formula, system, method, shortest bond from adsorbate C to surface Ru [Å], shortest bond from adsorbate H to surface Ru [Å], shortest bond from adsorbate O to surface Ru [Å], C-H bond length within the adsorbate [Å], longest C-C bond length within the adsorbate [Å], longest Ru-O bond length within the adsorbate [Å]
Ru(acac)3 adsorbed on Ru(0001) precovered with 1.3 acac per nm², "1.59 nm² cell, acac: acetylacetonate", rev-vdW-DF2, 2.17, 1.85, 2.03, 1.19, 1.52, 2.10